Calculated properties

We ran Meep, on r²SCAN on BiTi8O7 (Cmmm) and found that its wire-grid PER at 248 nm is 16.5 dB and its wire-grid transmission for the passed polarisation at 248 nm is 40 %.
We ran Meep, on r²SCAN+rVV10 with the gap of HSE06 on Ag25Bi3O18 (P-3) and found that its wire-grid PER at 248 nm is 36.0 dB and its wire-grid transmission for the passed polarisation at 248 nm is 44 %.
When Gd2O2Te (I4/mmm) is calculated with Meep, on r²SCAN with the gap of HSE06, the wire-grid PER at 248 nm is 40.8 dB and the wire-grid transmission for the passed polarisation at 248 nm is 41 %.
We ran Meep, on r²SCAN on RuTaO4 (I41md) and found that its wire-grid PER at 248 nm is 15.9 dB and its wire-grid transmission for the passed polarisation at 248 nm is 57 %.
When Sc7BCl12 (R3) is calculated with Meep, on r²SCAN with the gap of HSE06, the wire-grid PER at 248 nm is 8.8 dB and the wire-grid transmission for the passed polarisation at 248 nm is 66 %.
We ran Meep, on r²SCAN+rVV10 on NiAsSe (P213) and found that its wire-grid PER at 248 nm is 27.2 dB and its wire-grid transmission for the passed polarisation at 248 nm is 46 %.
When CuNi2O4 (Fd-3m) is calculated with Meep, on r²SCAN, the wire-grid PER at 248 nm is 14.5 dB and the wire-grid transmission for the passed polarisation at 248 nm is 47 %.
When rock-salt ScN (Fm-3m) is calculated with Meep, on r²SCAN with the gap of HSE06, the wire-grid PER at 248 nm is 26.9 dB and the wire-grid transmission for the passed polarisation at 248 nm is 48 %.